DFT results

Crystal, Symmetry, Theory, Result
CrTlK2I6, "R-3, no. 148", HSE06, highest Cr on-site moment magnitude within atom-centered spheres 3.23 μ_B
Fe5Co3CaSr7O24, "Cm, no. 8", HSE06, highest Fe on-site moment magnitude within atom-centered spheres 3.51 μ_B; highest Co on-site moment magnitude within atom-centered spheres 2.66 μ_B; highest O on-site moment magnitude within atom-centered spheres 0.21 μ_B